formula, space group, functional, result
La2Ga3Si2, No. 12, r2SCAN, gallium 4p occupation number per atom 1.8; band center ε_4p − EF of occupied Ga states -2.90 eV; silicon 3p occupation number per atom 2.7; band center ε_3p − EF of occupied Si states -3.13 eV
MgSnTe2, No. 166, HSE06, theoretical energy gap 0.00 eV